Simulation summary

When PbTiAs2O8 (C2/m, monoclinic) (+1.5% biaxial strain in the (010) plane) is calculated with HSE06, the calculated Eg is 4.09 eV.

When BaCa3Au6Cu2 (R3m) is calculated with vdW-DF-cx, the calculated Eg is 0.00 eV.